Formula	Space group	Method	Result
Cu<sub>6</sub>Zn<sub>6</sub>Sn	Immm	r2SCAN	V<sub>zz</sub>(Sn) 2.66 ×10²¹ V/m²; Sn quadrupolar asymmetry parameter η<sub>Q</sub> 0.27
La2ZnAl	Pmm2	r2SCAN	V<sub>zz</sub>(Zn) 1.54 ×10²¹ V/m²; Zn quadrupolar asymmetry parameter η<sub>Q</sub> 0.09; size of the Zn NMR quadrupolar coupling C<sub>Q</sub> 4.56 MHz; highest NQR transition frequency for Zn 1.36 MHz; V<sub>zz</sub>(Al) 1.16 ×10²¹ V/m²; Al quadrupolar asymmetry parameter η<sub>Q</sub> 0.32
LuPuO<sub>4</sub>	P4/mmm	r²SCAN+U	V<sub>zz</sub>(Lu) -2.66 ×10²¹ V/m²; Lu quadrupolar asymmetry parameter η<sub>Q</sub> 0.00; size of the Lu NMR quadrupolar coupling C<sub>Q</sub> 225 MHz; highest NQR transition frequency for Lu 48.1 MHz; V<sub>zz</sub>(O) -3.21 ×10²¹ V/m²; O quadrupolar asymmetry parameter η<sub>Q</sub> 0.93
ordered AgGa<sub>2.5</sub>Al<sub>2.5</sub>	C2/m	r2SCAN	V<sub>zz</sub>(Ag) 2.19 ×10²¹ V/m²; Ag quadrupolar asymmetry parameter η<sub>Q</sub> 0.82
β-TiCl3	P63/mcm	r²SCAN+U+rVV10	V<sub>zz</sub>(Ti) -9.81 ×10²¹ V/m²; Ti quadrupolar asymmetry parameter η<sub>Q</sub> 0.00; size of the Ti NMR quadrupolar coupling C<sub>Q</sub> 58.6 MHz; highest NQR transition frequency for Ti 12.6 MHz; V<sub>zz</sub>(Cl) -6.96 ×10²¹ V/m²; Cl quadrupolar asymmetry parameter η<sub>Q</sub> 0.28
CaSnP	P4/nmm	r²SCAN+rVV10	V<sub>zz</sub>(P) 7.68 ×10²¹ V/m²; P quadrupolar asymmetry parameter η<sub>Q</sub> 0.00
Ca<sub>2</sub>PdSi	P2<sub>1</sub>/m	r2SCAN	V<sub>zz</sub>(Pd) -20.0 ×10²¹ V/m²; Pd quadrupolar asymmetry parameter η<sub>Q</sub> 0.13; size of the Pd NMR quadrupolar coupling C<sub>Q</sub> 320 MHz; highest NQR transition frequency for Pd 95.5 MHz; V<sub>zz</sub>(Si) -1.72 ×10²¹ V/m²; Si quadrupolar asymmetry parameter η<sub>Q</sub> 0.81
KMo<sub>2</sub>Br<sub>11</sub>	P-1	r²SCAN+U+rVV10	V<sub>zz</sub>(K) 0.45 ×10²¹ V/m²; K quadrupolar asymmetry parameter η<sub>Q</sub> 0.58; size of the K NMR quadrupolar coupling C<sub>Q</sub> 0.655 MHz; highest NQR transition frequency for K 0.345 MHz
La<sub>3</sub>Ag<sub>2</sub>Au	Cmmm	r2SCAN	V<sub>zz</sub>(Ag) 0.49 ×10²¹ V/m²; Ag quadrupolar asymmetry parameter η<sub>Q</sub> 0.00
Ag<sub>2</sub>HP<sub>3</sub>O<sub>9</sub>	P-1	r2SCAN	V<sub>zz</sub>(H) 1.73 ×10²¹ V/m²; H quadrupolar asymmetry parameter η<sub>Q</sub> 0.22; size of the H NMR quadrupolar coupling C<sub>Q</sub> 0.120 MHz; highest NQR transition frequency for H 0.096 MHz
NiPt<sub>4</sub>Cu<sub>3</sub>	I4/mmm	r2SCAN	V<sub>zz</sub>(Ni) 2.03 ×10²¹ V/m²; Ni quadrupolar asymmetry parameter η<sub>Q</sub> 0.00; size of the Ni NMR quadrupolar coupling C<sub>Q</sub> 7.95 MHz; highest NQR transition frequency for Ni 3.97 MHz
TiP<sub>2</sub>	I4/mcm	r2SCAN	V<sub>zz</sub>(Ti) 0.10 ×10²¹ V/m²; Ti quadrupolar asymmetry parameter η<sub>Q</sub> 0.00; size of the Ti NMR quadrupolar coupling C<sub>Q</sub> 0.623 MHz; highest NQR transition frequency for Ti 0.134 MHz; V<sub>zz</sub>(P) 4.73 ×10²¹ V/m²; P quadrupolar asymmetry parameter η<sub>Q</sub> 0.75
Fr4TiSe4	I-42m	r²SCAN+rVV10	V<sub>zz</sub>(Se) 2.32 ×10²¹ V/m²; Se quadrupolar asymmetry parameter η<sub>Q</sub> 0.19
MgAgAu<sub>2</sub>Zn	P2<sub>1</sub>/m	r2SCAN	V<sub>zz</sub>(Mg) -0.36 ×10²¹ V/m²; Mg quadrupolar asymmetry parameter η<sub>Q</sub> 0.63; size of the Mg NMR quadrupolar coupling C<sub>Q</sub> 1.74 MHz; highest NQR transition frequency for Mg 0.488 MHz; V<sub>zz</sub>(Ag) 6.27 ×10²¹ V/m²; Ag quadrupolar asymmetry parameter η<sub>Q</sub> 0.53
Sr2In2O5	C2/m	r2SCAN	V<sub>zz</sub>(Sr) -3.13 ×10²¹ V/m²; Sr quadrupolar asymmetry parameter η<sub>Q</sub> 0.40; size of the Sr NMR quadrupolar coupling C<sub>Q</sub> 23.1 MHz; highest NQR transition frequency for Sr 3.80 MHz; V<sub>zz</sub>(In) 7.30 ×10²¹ V/m²; In quadrupolar asymmetry parameter η<sub>Q</sub> 0.03
B33 HfPt	Cmcm	r2SCAN	V<sub>zz</sub>(Hf) 1.87 ×10²¹ V/m²; Hf quadrupolar asymmetry parameter η<sub>Q</sub> 0.73; size of the Hf NMR quadrupolar coupling C<sub>Q</sub> 152 MHz; highest NQR transition frequency for Hf 30.8 MHz
BaSr<sub>2</sub>Ag<sub>3</sub>	P4/mmm	r2SCAN	V<sub>zz</sub>(Ba) -4.86 ×10²¹ V/m²; Ba quadrupolar asymmetry parameter η<sub>Q</sub> 0.00; size of the Ba NMR quadrupolar coupling C<sub>Q</sub> 27.7 MHz; highest NQR transition frequency for Ba 13.9 MHz; V<sub>zz</sub>(Sr) 1.75 ×10²¹ V/m²; Sr quadrupolar asymmetry parameter η<sub>Q</sub> 0.00
TmFe6Sn6	No. 191	r2SCAN	V<sub>zz</sub>(Fe) 3.29 ×10²¹ V/m²; Fe quadrupolar asymmetry parameter η<sub>Q</sub> 0.73
SrPt4Sn12	Im-3	r2SCAN	V<sub>zz</sub>(Sr) 0.00 ×10²¹ V/m²; V<sub>zz</sub>(Sn) 10.0 ×10²¹ V/m²; Sn quadrupolar asymmetry parameter η<sub>Q</sub> 0.96
SrRhPdSb<sub>2</sub>	P4/nmm	r2SCAN	V<sub>zz</sub>(Pd) -1.67 ×10²¹ V/m²; Pd quadrupolar asymmetry parameter η<sub>Q</sub> 0.00; size of the Pd NMR quadrupolar coupling C<sub>Q</sub> 26.7 MHz; highest NQR transition frequency for Pd 8.01 MHz
CsGdMo<sub>2</sub>O<sub>8</sub>	P2/c	r2SCAN	V<sub>zz</sub>(Cs) 6.89 ×10²¹ V/m²; Cs quadrupolar asymmetry parameter η<sub>Q</sub> 0.47; size of the Cs NMR quadrupolar coupling C<sub>Q</sub> 0.571 MHz; highest NQR transition frequency for Cs 0.120 MHz; V<sub>zz</sub>(Gd) -12.8 ×10²¹ V/m²; Gd quadrupolar asymmetry parameter η<sub>Q</sub> 0.06
Y<sub>3</sub>In<sub>3</sub>TiS<sub>8</sub>	R-3m	r²SCAN+rVV10	V<sub>zz</sub>(Y) 3.09 ×10²¹ V/m²; Y quadrupolar asymmetry parameter η<sub>Q</sub> 0.36; V<sub>zz</sub>(In) -3.66 ×10²¹ V/m²; In quadrupolar asymmetry parameter η<sub>Q</sub> 0.15; size of the In NMR quadrupolar coupling C<sub>Q</sub> 68.4 MHz; highest NQR transition frequency for In 11.4 MHz
Au<sub>2</sub>NiAl	P4mm	r2SCAN	V<sub>zz</sub>(Ni) -0.60 ×10²¹ V/m²; Ni quadrupolar asymmetry parameter η<sub>Q</sub> 0.00; size of the Ni NMR quadrupolar coupling C<sub>Q</sub> 2.35 MHz; highest NQR transition frequency for Ni 1.18 MHz; V<sub>zz</sub>(Al) 0.83 ×10²¹ V/m²; Al quadrupolar asymmetry parameter η<sub>Q</sub> 0.00
TlLa2ScO6	P21/c	r2SCAN	V<sub>zz</sub>(Sc) 0.95 ×10²¹ V/m²; Sc quadrupolar asymmetry parameter η<sub>Q</sub> 0.98; size of the Sc NMR quadrupolar coupling C<sub>Q</sub> 5.07 MHz; highest NQR transition frequency for Sc 0.974 MHz
Tl<sub>2</sub>ReOCl<sub>5</sub>	I4mm	r²SCAN+rVV10	V<sub>zz</sub>(O) -7.06 ×10²¹ V/m²; O quadrupolar asymmetry parameter η<sub>Q</sub> 0.00; size of the O NMR quadrupolar coupling C<sub>Q</sub> 4.37 MHz; highest NQR transition frequency for O 1.31 MHz
MgCu<sub>3</sub>Zn<sub>9</sub>	C2/m	r2SCAN	V<sub>zz</sub>(Mg) 0.21 ×10²¹ V/m²; Mg quadrupolar asymmetry parameter η<sub>Q</sub> 0.31; size of the Mg NMR quadrupolar coupling C<sub>Q</sub> 1.02 MHz; highest NQR transition frequency for Mg 0.300 MHz
CaY<sub>2</sub>S<sub>3</sub>	Immm	r2SCAN	V<sub>zz</sub>(Ca) -0.41 ×10²¹ V/m²; Ca quadrupolar asymmetry parameter η<sub>Q</sub> 0.17; size of the Ca NMR quadrupolar coupling C<sub>Q</sub> 0.407 MHz; highest NQR transition frequency for Ca 0.087 MHz; V<sub>zz</sub>(Y) 0.76 ×10²¹ V/m²; Y quadrupolar asymmetry parameter η<sub>Q</sub> 0.42
Mn<sub>2</sub>Am<sub>3</sub>Sb<sub>3</sub>O<sub>14</sub>	R-3m	r²SCAN+U	V<sub>zz</sub>(Sb) -14.1 ×10²¹ V/m²; Sb quadrupolar asymmetry parameter η<sub>Q</sub> 0.13; size of the Sb NMR quadrupolar coupling C<sub>Q</sub> 186 MHz; highest NQR transition frequency for Sb 55.5 MHz
SrSnSiS<sub>4</sub>	P2<sub>1</sub>/m	r2SCAN	V<sub>zz</sub>(Sr) -3.92 ×10²¹ V/m²; Sr quadrupolar asymmetry parameter η<sub>Q</sub> 0.40; size of the Sr NMR quadrupolar coupling C<sub>Q</sub> 28.9 MHz; highest NQR transition frequency for Sr 4.75 MHz; V<sub>zz</sub>(Sn) -2.61 ×10²¹ V/m²; Sn quadrupolar asymmetry parameter η<sub>Q</sub> 0.66
AgGaSiSe<sub>4</sub>	I-4	r²SCAN+rVV10	V<sub>zz</sub>(Ag) 3.51 ×10²¹ V/m²; Ag quadrupolar asymmetry parameter η<sub>Q</sub> 0.00; V<sub>zz</sub>(Ga) -0.42 ×10²¹ V/m²; Ga quadrupolar asymmetry parameter η<sub>Q</sub> 0.00; size of the Ga NMR quadrupolar coupling C<sub>Q</sub> 1.75 MHz; highest NQR transition frequency for Ga 0.876 MHz
Pb<sub>8</sub>MnFe<sub>2</sub>F<sub>24</sub>	P2<sub>1</sub>/c	r²SCAN+U	V<sub>zz</sub>(Mn) -2.99 ×10²¹ V/m²; Mn quadrupolar asymmetry parameter η<sub>Q</sub> 0.71; size of the Mn NMR quadrupolar coupling C<sub>Q</sub> 23.9 MHz; highest NQR transition frequency for Mn 6.63 MHz; V<sub>zz</sub>(Fe) -1.48 ×10²¹ V/m²; Fe quadrupolar asymmetry parameter η<sub>Q</sub> 0.44
CsCmO2	P63/mmc	r2SCAN	V<sub>zz</sub>(Cs) -22.1 ×10²¹ V/m²; Cs quadrupolar asymmetry parameter η<sub>Q</sub> 0.00; size of the Cs NMR quadrupolar coupling C<sub>Q</sub> 1.83 MHz; highest NQR transition frequency for Cs 0.392 MHz; V<sub>zz</sub>(O) 0.033 ×10²¹ V/m²; O quadrupolar asymmetry parameter η<sub>Q</sub> 0.40